Calculated properties

crystal & space group & case & method & remark & electron–phonon coupling strength (Huang–Rhys factor) in charge state -2, from the geometry of charge state -3 & effective mode energy in charge state -2, one-dimensional -2/-3 configuration coordinate [meV] & effective mode energy in charge state -3, one-dimensional -2/-3 configuration coordinate [meV] \\
\hline
α-quartz SiO$_2$ & P3$_2$21 & Sn–vacancy defect pair (Sn$_{Si}$–V$_{Si}$), net spin 0 μB at charge -2 and 1 μB at charge -3 & HISS & the same atoms are lower as another defect; a lower electronic state was found; it has rearranged away from the named sites; one charge is never the lowest (negative U); an unsure charge correction; one vibration describes it poorly; such values missed their lab check & 100 & 62 & 78 \\